According to r²SCAN+rVV10, Zn/Ti co-substituted GaN in the layered hexagonal phase, kept flat, with cation-site fractions of 8.33% and 8.33%, respectively (clamped to the wurtzite phase's (0001) plane at -2% biaxial strain, one quasi-random Ga40Zn4Ti4N48 cell) has a Bader charge of Ga (average) of 1.69 e, a Bader charge of Zn (average) of 1.10 e, a Bader charge of Ti (average) of 2.06 e and a Bader charge of N (average) of -1.67 e.